formula	symmetry	system	functional	result
L12 Al₃Ti	-	neutral titanium monovacancy (VTi), titanium-rich environment	r2SCAN	unrelaxed formation energy 1.25 eV; change of net moment 0.0 μB
Zr₂Ge	P-62m	neutral zirconium monovacancy (VZr), 3g site at (0.74, 0, 0.5), under Zr-rich conditions	r2SCAN	unrelaxed formation energy 3.19 eV